tetragonal WGe2 (tungsten digermanide) (I4/mmm, no. 139), (100) facet, 11.6 Å film / GGA-PBE (remark: doubtful: it includes the strain energy of another functional's geometry) / specific surface energy 1.86 J/m^2
hcp zinc metal (P6_3/mmc, no. 194), (10-11) facet, 8.3 Å film / DFT-LDA (remark: doubtful: it includes the strain energy of another functional's geometry) / specific surface energy 0.96 J/m^2; vs lab value: Zn (hcp, P63/mmc): mean surface energy = 0.8 J/m²